Computed values

Within PET-OMat-S (machine-learned potential), Fe incorporated on the Cu sublattice (Fe_Cu) (site 4 of 5) in CoCu7 (P2/m, No. 10) (substitution level 1/28) is found to have a substitution energy of 0.2 eV.
Cd incorporated on the Zn sublattice (Cd_Zn) in Zn3N2 (Ia-3, No. 206) (substitution level 1/24) was studied in r²SCAN+D4 (remark: doubtful: it includes the strain energy of another functional's geometry), where its substitution energy equals 1.1 eV.
Within SevenNet-0 (machine-learned potential), Pb substituting for Ca in CaCuBN (P4/nmm) (1 in 8) (remark: doubtful: it relaxed to a cell whose proportions differ from the given one's by over 8%) is found to have a substitution energy of 3.8 eV.
Within r²SCAN+rVV10, Sn incorporated on the Al sublattice (Sn_Al) (site 1 of 2) in InAl2BP4 (R3m, No. 160) (substitution level 1/8) is found to have a substitution energy of 2.2 eV.
Within LDA, Bi incorporated on the Ca sublattice (Bi_Ca) in CaO (substitution level 1/16) (remark: doubtful: it includes the strain energy of another functional's geometry) is found to have a substitution energy of 6.9 eV.
I substituting for Te in InTe (Fm-3m) (1 in 16) was studied in SevenNet-0 (machine-learned potential), where its substitution energy equals -0.4 eV.
Within r²SCAN, Se incorporated on the O sublattice (Se_O) (site 2 of 2) in 6H-BaRuO3 (substitution level 1/18) is found to have a substitution energy of 4.3 eV.
Si incorporated on the Ga sublattice (Si_Ga) (next to 1 Ga, 1 S and 2 Te) in a sheet of Ga2TeS (substitution level 1/16) was studied in r²SCAN+SOC (remark: doubtful: it includes the strain energy of another functional's geometry), where its substitution energy equals 1.6 eV.
Within LDA, W incorporated on the Cr sublattice (W_Cr) in V3Cr2 (I4/mmm, No. 139) (substitution level 1/10) (remark: doubtful: it includes the strain energy of another functional's geometry) is found to have a substitution energy of 0.3 eV.
H incorporated on the O sublattice (H_O) (4-fold site) in bridgmanite (MgSiO3) (Pnma, No. 62) (substitution level 1/24) was studied in vdW-DF2 (remark: doubtful: it includes the strain energy of another functional's geometry), where its substitution energy equals 6.8 eV.
Within PET-OMat-S (machine-learned potential), Co incorporated on the P sublattice (Co_P) in Zn2PN3 (Cmc21, No. 36) (substitution level 1/6) is found to have a substitution energy of 4.6 eV.
Within HSE06+D3(BJ), As incorporated on the Se sublattice (As_Se) (site 1 of 7) in Pt4Se7Te (P3m1, No. 156) (substitution level 1/21) (remark: doubtful: it includes the strain energy of another functional's geometry) is found to have a substitution energy of 0.0 eV.